Task: estimate the r2SCAN result for Ba4Se3Cl2 in R-3m.
Answer: ΔE_f -2.6 eV/atom

Q: What does r²SCAN+D4 give for NH3I in R-3m?
A: The ΔE_f is -0.3 eV/atom.

Task: estimate the HSE06 result for AlAgNa₂P₂ in Ibam.
Answer: ΔE_f -0.5 eV/atom

Q: What does vdW-DF-cx give for HfGeTe₄ in Cmc2₁?
A: The ΔE_f is -0.5 eV/atom.

Q: What does r2SCAN give for Fe₂Ni₃GeO₈ in R3̄m?
A: The ΔE_f is -1.5 eV/atom.

Q: What does r2SCAN give for FeSr₂H₅ in I4/mmm?
A: The ΔE_f is -0.4 eV/atom.

Task: estimate the PBE result for Al₅CrTi₂ in I4/mmm.
Answer: ΔE_f -0.3 eV/atom

Q: What does r²SCAN+rVV10 give for Si₃As₄Te₃ in R3m?
A: The ΔE_f is 0.0 eV/atom.

Task: estimate the r2SCAN result for Ti₂Hf₃Lu in P6̄2m.
Answer: ΔE_f 0.1 eV/atom

Q: What does r2SCAN give for CuBS₂ in Pna2₁?
A: The ΔE_f is -0.4 eV/atom.

Q: What does r2SCAN give for Ba8Co8O23 in Amm2?
A: The ΔE_f is -2.0 eV/atom.

Q: What does r2SCAN give for CuCrCl4 in P4/mmm?
A: The ΔE_f is -0.9 eV/atom.